Computed values

| formula | symmetry | system | theory | remark | result |
|---|---|---|---|---|---|
| ErSCl | Pmmn | freestanding sheet, 1 monolayer | rVV10 | - | electron affinity 6.50 eV |
| GaCoFeRu | F-43m | Zn substituting for Co, with 12.5% zinc | r2SCAN meta-GGA | - | lattice constant a 5.862 Å; mean distance from the doped site to its 8 nearest neighbours 2.608 Å; change in volume per atom 0.815 % |
| Pd<sub>3</sub>Ti<sub>2</sub>Te<sub>8</sub>Se<sub>2</sub> | P3m1 | Zr substituting for Ti (next to 3 Se and 3 Te), 1-in-6 replacement | PET-OMAD-S (machine-learned potential) | doubtful: it includes the strain energy of another functional's geometry | substitution energy -0.72 eV |
| In<sub>9</sub>Ag<sub>2</sub>Sr<sub>3</sub> | C2/m | neutral interstitial In, 28 atoms/cell | EV93 | - | density of states within about 0.4 eV of the Fermi level 0.345 states/eV per atom |